Crystal, Symmetry, Case, Method, Surface energy per unit area [J/m2]
scandium gallium oxide (Sc2Ga4O9), No. 12, (100) surface, r²SCAN, 0.7
Mn2TiSi, Fm-3m, (111) surface, r²SCAN, 2.2